Computed values

[DD-r2SCAN] anatase (TiO2), Ti vacancy, total magnetic moment 2 μB for q = 0 and 1 μB for q = -1, metastable configuration at q = -1 (remark: one charge is never the lowest (negative U)): offset ΔQ of the potential energy curve minima for charge states 0 and -1 = 3.53 amu^½ Å, peak atomic displacement for the 0/-1 charge-state pair = 0.54 Å
[PBEsol] otherwise bare Si(001)-2×1, band of the Si-Br stretch of Br bonded to Si (mixed with the motion of the slab's own bonds; one mode per cell) at the reacting site before the step Br* + H* → HBr(g) (at the two atoms of one dimer (Si-Br and Si-H)), 2.4 nm² surface cell (remark: not checked against measurements): integrated IR absorption intensity per cell, polarised along the surface normal = 15 km/mol
[rev-vdW-DF2] the reaction Al(acac)(CH3)* → Al(CH3)* + acac* on Mo(111), acac: acetylacetonate (remark: this method puts whole depositions too far uphill): reaction energy at infinite separation of the adsorbed species = 0.24 eV
[LDA] anatase TiO2 with 1 Zn for Ti and 1 interstitial Zn in 16 formula units, lowest arrangement found, stress-free, space group Pmm2, the ideal anatase cell's axes a ≤ b (remark: not checked against measurements; functionals give different space groups; the cell is polar, so this may be a frozen ferroelectric's response; includes local shifts around the defects): formal-charge ionic polarization = 3.6 μC/cm2
[rev-vdW-DF2] one fluorine atom incorporated on the zirconium sublattice of ZrSi2 at 4.3 Å below the silicon-terminated (021) face, unit-cell axes c < a < b, F not retained on the lattice site: d_min(F–Zr) = 2.20 Å
[LAK on r2SCAN geometries] non-crystalline In–Ga–Zn oxide with [In]:[Ga]:[Zn] = 2:1:3, Zn atom (bonded to 4 O; 2.22 Å from the defect) at interstitial H (charge +1; as a hydroxyl; nearest metals Zn at 2.2 Å, Zn at 2.4 Å, Zn at 2.4 Å, Zn at 2.5 Å and Zn at 3.2 Å) (remark: such values missed their lab check; a learned potential made the glass; includes a lasting rearrangement of the glass): ⁶⁷Zn quadrupolar coupling constant C_Q = 33.3 MHz
[r2SCAN] cubic Y2O3 [Ia-3], Zr on Y's site next to interstitial H, charge -1, C1 symmetry: mean H–Y distance (defect H to 4 Y neighbours) = 2.308 Å, total spin moment m_spin = 1 μB
[ωB97M-V//r2SCAN+rVV10] LaF3(0001) surface, ligand transfer F* + HBr → Br* + HF, which hands Br to a top La atom (originally bonded to 9 F), 1.33 nm² supercell (remark: r2SCAN+rVV10 missed its lab check on barriers; a lower path may exist; a more strongly bound state lies off this path): overall energy barrier, desorption included (largest energy rise from any state to any later state) = 0.50 eV
[HSE06] monoclinic HfO2, La substitutional on Hf next to a F substitutional on O, charge +1, spin 1/2, on the O site with 3 Hf at a mean 2.08 Å, about C1 symmetry, nucleus: O with 1 O at 2.09 Å and 4 Hf at 2.21 to 2.46 Å, 2.09 Å from the atom with the most spin: isotropic hyperfine parameter a for ¹⁷O = -73.8 MHz, anisotropic ¹⁷O hyperfine coupling constant b (A∥ = a + 2b) = -73.7 MHz, electric quadrupole interaction constant eQV_zz/h of O-17 = -7.13 MHz, EFG asymmetry parameter η = 0.04, ∫(ρ↑ − ρ↓) dV over the atom's Voronoi cell = 0.452 electrons, l = 0 projected spin population in the atom's PAW sphere = 0.012 electrons
[DD-PBE0 on HSE06 geometries] ordered Hf0.5Zr0.5O2 [Pc, no. 7], Y substitutional on Zr next to an Y substitutional on Zr, polar orthorhombic phase, Hf and Zr in alternate (001) planes, charge -1, spin 1/2, about C1 symmetry, nucleus: Zr with 7 O at 1.98 to 2.27 Å, 3.09 Å from the atom with the most spin (remark: this charge is never the stable one): ⁹¹Zr quadrupole coupling constant CQ = 26.8 MHz, ∫(ρ↑ − ρ↓) dV over the atom's Voronoi cell = -0.006 electrons
[r2SCAN molecular dynamics] initially bare TiN(100), after adding 8.4 Cl per nm², one impact of a neutral 25 eV Ar atom, θ = 0° from the surface normal, impact parameter b = 1.36 Å (Cl, height 2.2 Å) and 1.01 Å (N, depth 0.3 Å), T_slab = 0 K, depth = 0 at the topmost host atom, negative above (remark: one trajectory, not a mean): kinetic energy of the substrate at t = 192.8 fs = 9.09 eV, kinetic energy of the substrate at t = 234.9 fs = 7.89 eV
[r2SCAN] 4H-SiC [P63mc, no. 186], La substitutional on Si, quasicubic silicon position in the 4H lattice, uncharged, spin magnetic moment 1 μB: nearest-neighbor La–C distance = 2.30 Å, La–C stretching force constant for the nearest C atom = 8.1 eV/Å², La–C distance (2nd to 4th nearest C atoms) = 2.31 Å, radial force constant kr between La and each of the 2nd to 4th closest neighbouring C atoms = 9.5 eV/Å²